With r2SCAN meta-GGA, we obtain for monoclinic CaAu$_{2}$(SO$_{4}$)$_{4}$ (C2/m) (at 300 K) a median speed (heat carriers along the best direction) of 2.1 km/s and a median lifetime (heat carriers along the best direction) of 4.9 ps.
With r2SCAN+rVV10, we obtain for rhombohedral VSb$_{3}$Se$_{8}$ (R$\bar{3}$m) (at 600 K) (remark: metallic, and in good metals electrons carry most of the heat; the lattice part leaves out scattering by electrons, so may be too high) a lattice thermal conductivity of 3.0 W/(m K), an isotopically pure lattice thermal conductivity of 3.0 W/(m K), a lattice thermal conductivity in 100 nm grains of 2.1 W/(m K), a lattice thermal diffusivity of 1.9 mm²/s, an isochoric heat capacity of 1.59 MJ/(m³ K) and a heat capacity weighted anharmonic linewidth percent of frequency of 3.0.
With r2SCAN meta-GGA, we obtain for hexagonal RbLiCrO$_{4}$ (P6$_{3}$) an electronic permittivity of 2.69, an ionic permittivity of 3.04, a refractive index of 1.64, a birefringence of 0.007, a reflectance below the gap of 0.059 and an electronic polarisability of 9.86 Å³ per formula unit.
With HSE06 with spin–orbit coupling, we obtain for hole-type charge carriers in orthorhombic RbAsO$_{2}$ (Pbcm) a Seebeck coefficient at 900 K (doping 1e+18 per cm³) of 839 μV/K, a Seebeck coefficient at 900 K (doping 1e+19 per cm³) of 641 μV/K, a Seebeck coefficient at 900 K (doping 1e+20 per cm³) of 442 μV/K and a Seebeck coefficient at 900 K (doping 1e+21 per cm³) of 244 μV/K.
Calculations on monoclinic RbAuBr$_{4}$ (P2$_{1}$/c) with r2SCAN+rVV10 yield a highest mode slope of 4.8 cm-1/GPa, a highest mode Gruneisen parameter of 0.27, a least Gruneisen parameter of modes from 50 cm-1 of 0.04 and a bulk modulus of 14 GPa.
Calculations on Sr3PBr3 (I4132) with r2SCAN+rVV10 (remark: without LO-TO splitting) yield a highest zone-center phonon frequency of 257 cm-1.
Calculations on hexagonal Cs$_{2}$NaAu$_{3}$(CN)$_{6}$ (P6$_{3}$/mmc) with r2SCAN meta-GGA yield a mean on site force constant (Cs) of 22 N/m, a mean on site force constant (Na) of 50 N/m, a mean on site force constant (Au) of 202 N/m, a mean on site force constant (C) of 731 N/m and a mean on site force constant (N) of 629 N/m.
With r2SCAN meta-GGA, we obtain for tetragonal AgCd$_{2}$AlTe$_{4}$ (I$\bar{4}$2m) (remark: signs depend on the cell's orientation) a second-harmonic coefficient (d14) of -56.2 pm/V.